With r2SCAN+SOC, we obtain for a neutral H interstitial in Hf1 Rh2 Zn1 [Fm3̄m, cubic] (32-atom host supercell, chemical potentials taken from the elemental phases) (remark: doubtful: it includes the strain energy of another functional's geometry) a formation energy of 0.63 eV.
Calculations on a neutral Se-on-Cr antisite in Cr3Se8 [R-3] (33-atom cell, Se-rich) with DFT-PBEsol yield a formation energy of 0.72 eV.
With DFT (r2SCAN), we obtain for a neutral Al-site vacancy (next to 3 Co and 3 Cu) in Al2 Co1 Cu3 Hf2 [P3m1, trigonal] (32-atom host supercell, chemical potentials taken from the elemental phases) a formation energy of 3.51 eV.
Calculations on a neutral Zr-on-Nb antisite in ZrNbO4 [C2/m] (36-atom cell, from the pure elements) with hybrid DFT (HSE06) (remark: doubtful: it includes the strain energy of another functional's geometry) yield a formation energy of -2.24 eV.
Calculations on a neutral Ti-on-Li antisite in Li1 O6 Ti3 [R3, rhombohedral] (40-atom host supercell, chemical potentials taken from the elemental phases) with r2SCAN+rVV10 (remark: doubtful: it includes the strain energy of another functional's geometry) yield a formation energy of -0.12 eV.
With r2SCAN+rVV10, we obtain for a neutral La-site vacancy (next to 2 Bi, 1 Co, 4 La and 3 Sn) in Bi1 Co1 La4 Sn1 [P2₁/m, monoclinic] (28-atom host supercell, chemical potentials taken from the elemental phases) a formation energy of 3.42 eV.
With r2SCAN+D3(BJ), we obtain for a neutral Ag-site vacancy in Ag1 Se3 Sr1 Y1 [C2/m, monoclinic] (36-atom host supercell, chemical potentials taken from the elemental phases) a formation energy of 0.62 eV.
With SevenNet-0 (machine-learned potential), we obtain for a neutral Co vacancy (next to 2 Co and 6 Fe) in Fe3Co4 [R3m] (28-atom cell, Co-rich) a formation energy of 1.47 eV.
With DFT (r2SCAN), we obtain for a neutral O interstitial in L12 CrNi3 [Pm-3m] (32-atom cell, Cr-rich) a formation energy of 0.74 eV.
With DFT (r2SCAN), we obtain for a neutral As-on-Ga antisite in InGaAs2 [Pmc21] (32-atom cell, from the pure elements) a formation energy of 2.17 eV.
Calculations on a neutral Br-site vacancy (3-fold site) in ordered Cs₀.₆Li₀.₄Br [Imm2, orthorhombic] (30-atom host supercell, chemical potentials taken from the elemental phases) with r2SCAN+D4 yield a formation energy of 4.63 eV.
With hybrid DFT (HSE06), we obtain for a neutral Zn-site vacancy (next to 4 Ir and 8 Zn) in Cu1 Ir2 Zn5 [I4/mmm, tetragonal] (32-atom host supercell, chemical potentials taken from the elemental phases) (remark: doubtful: it includes the strain energy of another functional's geometry) a formation energy of 0.94 eV.
With SOGGA, we obtain for a neutral Nb-site vacancy (site 3 of 3) in C3 Nb5 Ti1 [R3, rhombohedral] (36-atom host supercell, chemical potentials taken from the elemental phases) (remark: doubtful: it includes the strain energy of another functional's geometry) a formation energy of 5.42 eV.
With DFT (LDA), we obtain for a neutral Al-on-Ga antisite (site 2 of 3) in Al3 Ga3 P5 Sb1 [P3m1, trigonal] (36-atom host supercell, chemical potentials taken from the elemental phases) (remark: doubtful: it includes the strain energy of another functional's geometry) a formation energy of -0.14 eV.
Calculations on a neutral Ag vacancy in Sc2PdAg [P4/mmm] (32-atom cell, from the pure elements) with MACE-MPA-0 (machine-learned potential) yield a formation energy of 1.29 eV.
Calculations on a neutral Te-site vacancy (site 1 of 3) in ordered Mg₀.₅Cd₀.₅Se₀.₂₅Te₀.₇₅ [C2, monoclinic] (32-atom host supercell, chemical potentials taken from the elemental phases) with DFT (r2SCAN) yield a formation energy of 3.26 eV.
With DFT (LDA), we obtain for a neutral Po-site vacancy in NiAs-type NiPo (supercell of 32 atoms, under nickel-rich conditions) (remark: doubtful: it includes the strain energy of another functional's geometry) a formation energy of 2.99 eV.
Calculations on a neutral In interstitial in In1 La2 Rh4 Sn3 [P4̄m2, tetragonal] (30-atom host supercell, chemical potentials taken from the elemental phases) with DFT (r2SCAN) (remark: doubtful: it includes the strain energy of another functional's geometry) yield a formation energy of 2.04 eV.
Calculations on a neutral Se-on-Sn antisite (next to 6 Se) in Hf2Sn2S3Se5 [P3m1] (36-atom cell, from the pure elements) with DFT (LDA) (remark: doubtful: it includes the strain energy of another functional's geometry) yield a formation energy of 1.35 eV.
With r2SCAN+SOC, we obtain for a neutral Ta vacancy (3-fold site) in Hf2Ta2C3 [R3m] (28-atom cell, from the pure elements) (remark: doubtful: it includes the strain energy of another functional's geometry) a formation energy of 4.42 eV.
Calculations on a neutral Ba interstitial in CsBaIrH6 [F-43m] (72-atom cell, from the pure elements) with DFT (r2SCAN) (remark: doubtful: it includes the strain energy of another functional's geometry) yield a formation energy of 2.39 eV.
Calculations on a neutral Ir interstitial in Y2IrNi3As4 [P-4m2] (30-atom cell, from the pure elements) with DFT (r2SCAN) (remark: doubtful: a label or description may not fit the structure that was computed) yield a formation energy of 2.06 eV.
With DFT (r2SCAN), we obtain for a neutral Al vacancy in Al2O3 [Cm] (30-atom cell, O-rich) a formation energy of 5.53 eV.
Calculations on a neutral C interstitial in Al4 Ca2 Pd3 Pt1 [P4̄m2, tetragonal] (30-atom host supercell, chemical potentials taken from the elemental phases) with DFT (r2SCAN) yield a formation energy of 2.18 eV.